First-principles data

Within r2SCAN, Bi$_\text{V}$ in vanadium nitride (space group No. 187) (Δμ$_i$ ≤ 0 and vacancy E$_f$ ≥ 0 as the only bounds on the rich limits, no limits from other compounds) (remark: not checked against measurements) is found to have a solution energy of Bi under V-rich conditions, relative to bulk Bi of 9.87 eV and a solution energy of Bi under N-rich conditions, relative to bulk Bi of 7.16 eV.
The bound S–vacancy pair, with the vacancy on the Si site, in pentatitanium trisilicide (space group No. 193) (S adjacent to 9 Ti and 2 Si, including the cost of creating the Si vacancy, relative to gas-phase S$_2$ and pure silicon) was studied in PBEsol on rescaled r²SCAN geometries (remark: not checked against measurements), where its dissolution energy neglecting zero-point vibrations equals -1.67 eV and its solution energy including r2SCAN zero-point energy equals -1.64 eV.
Pd on Ti's site in TiTaN2 (space group I41/amd) (an ordered alloy) was studied in r2SCAN (remark: not checked against measurements), where its heat of solution of palladium (references: bulk Pd and bulk Ti) equals 4.70 eV.
Within RPBE on r²SCAN geometries, Mg interstitial in a-Ta$_{40}$W$_{35}$Si$_{25}$ (starting positions at the largest voids, after relaxation, mean over sites) (remark: not checked against measurements; a learned potential made the glass; the glass settled further at some sites) is found to have a formation energy in the Mg-rich limit (bulk Mg reference) of 2.01 eV.
Within RPBE on r²SCAN geometries, interstitial In in RhSi (space group Pnma) (remark: not checked against measurements; it pushes an atom of Si off its site) is found to have an In defect formation energy (reference: elemental bulk In) of 3.65 eV.
Within r²SCAN+rVV10 on rescaled r²SCAN geometries, Cl$_\text{i}$ in niobium diboride (space group No. 191) (lowest-energy site, Cl referenced to gas-phase Cl$_2$) (remark: not checked against measurements; the real crystal is probably full of vacancies, unlike this ideal one; the small cell strains the interstitial, raising its energy) is found to have a dissolution energy neglecting zero-point vibrations of 11.13 eV and a solution energy including r2SCAN zero-point energy of 11.20 eV.
an extra Ir atom in silicon-rich hydrogenated amorphous silicon nitride (SiN:H) with 13% H (charge -1, Fermi level at mid-gap, mean over cells' lowest sites) was studied in DD-PBE0 on r²SCAN geometries (remark: not checked against measurements; the glass is a bond-switching model), where its E$_{sol}$ vs. isolated Ir atom equals -6.57 eV.
Ag on Ta's site in Ta2AlC (space group P63/mmc) was studied in r2SCAN (remark: not checked against measurements), where its heat of solution of silver (references: bulk Ag and bulk Ta) equals 3.16 eV.